Computed values

crystal & functional & remark & result \\
\hline
a-Ge35Te40S25 & r2SCAN with HSE06's shift & a learned potential made the glass; this method failed a lab check: Tauc gap, between like materials & calculated Tauc gap 0.660 eV \\
a-Al0.38Hf0.33Si0.29O1.061N0.499 & r2SCAN with HSE06's shift & a learned potential made the glass & calculated Tauc gap 4.33 eV; refractive index at 633 nm 1.953 \\
a-Si0.55Ba0.4Mg0.05O0.743N0.538 & DFT (r2SCAN) & a learned potential made the glass & static dielectric constant 12.1 \\
amorphous Sb45Ge12Si7Se36 & r2SCAN with HSE06's shift & a learned potential made the glass & refractive index at 1550 nm 4.304 \\
a-Si0.82Mg0.18O1.439N0.254 & r2SCAN+rVV10 & a learned potential made the glass & density 2.513 g/cm³; Young's modulus 91.1 GPa; mean coordination of the cations 4.08; mean bond length 1.723 Å; formation energy -2.63 eV/atom \\
a-Ge34Se33Te33 & r2SCAN with HSE06's shift & a learned potential made the glass & refractive index at 1550 nm 3.365 \\
amorphous 70.7HfO2-22Al2O3-7.3ZrO2 (mol%) & r2SCAN+rVV10 & a learned potential made the glass & density 7.374 g/cm³; Young's modulus 159 GPa; mean coordination of the cations 5.80; mean bond length 2.022 Å; formation energy -3.55 eV/atom \\
amorphous Sb40As22Te38 & r2SCAN with HSE06's shift & a learned potential made the glass; this method failed a lab check: Tauc gap, between like materials & calculated Tauc gap 0.567 eV \\
a-Ge20Se80 & r2SCAN with HSE06's shift & a learned potential made the glass; this method failed a lab check: Tauc gap, between like materials & calculated Tauc gap 1.74 eV \\
amorphous 17Al2O3-32.7SiO2-25.7BaO-24.6GeO2 (mol%) & r2SCAN with HSE06's shift & a learned potential made the glass & calculated Tauc gap 5.52 eV; refractive index at 633 nm 1.622 \\
a-Si0.67La0.28Al0.05O1.357N0.318 & DFT (r2SCAN) & a learned potential made the glass & static dielectric constant 10.1 \\
amorphous 78ZnO·18.3In2O3·3.7Ga2O3 & r2SCAN with HSE06's shift & a learned potential made the glass & refractive index at 633 nm 2.112 \\
amorphous 37.3In2O3-41.8SnO2-11.9Al2O3-9ZnO (mol%) & r2SCAN+rVV10 & a learned potential made the glass & density 6.208 g/cm³; Young's modulus 111 GPa; mean coordination of the cations 5.47; mean bond length 2.075 Å; formation energy -1.97 eV/atom \\
amorphous Ta86Nb14 oxide & DFT (r2SCAN) & a learned potential made the glass & static dielectric constant 22.3 \\
amorphous Hf56Ti23Si21 oxide & r2SCAN with HSE06's shift & a learned potential made the glass & calculated Tauc gap 4.28 eV; refractive index at 633 nm 2.028 \\
amorphous La71Hf23Al6 oxide & DFT (r2SCAN) & a learned potential made the glass & static dielectric constant 22.3 \\
amorphous 61.2ZrO2-17.6La2O3-21.2TiO2 (mol%) & r2SCAN with HSE06's shift & a learned potential made the glass & calculated Tauc gap 4.61 eV; refractive index at 633 nm 2.156 \\
a-Si0.79Al0.21O1.219N0.451 & r2SCAN with HSE06's shift & a learned potential made the glass & calculated Tauc gap 5.78 eV; refractive index at 633 nm 1.647 \\
amorphous 44.3SrO-19.8Al2O3-35.9SiO2 (mol%) & r2SCAN with HSE06's shift & a learned potential made the glass & calculated Tauc gap 5.63 eV; refractive index at 633 nm 1.629 \\
amorphous 86.4SnO2-13.6Ga2O3 (mol%) & DFT (r2SCAN) & a learned potential made the glass & static dielectric constant 14.2 \\
a-As12Se88 & DFT (r2SCAN) & a learned potential made the glass & static dielectric constant 8.50 \\
amorphous Al58Zr35Hf7 oxide & r2SCAN+rVV10 & a learned potential made the glass & density 4.726 g/cm³; Young's modulus 148 GPa; mean coordination of the cations 5.50; mean bond length 1.974 Å; formation energy -3.42 eV/atom \\
amorphous 67ZrO2-17HfO2-16BaO (mol%) & r2SCAN+rVV10 & a learned potential made the glass & density 6.025 g/cm³; Young's modulus 116 GPa; mean coordination of the cations 6.54; mean bond length 2.260 Å; formation energy -3.64 eV/atom \\
amorphous Si79Ba21 oxynitride with 55% N & r2SCAN with HSE06's shift & a learned potential made the glass & calculated Tauc gap 4.74 eV; refractive index at 633 nm 1.824 \\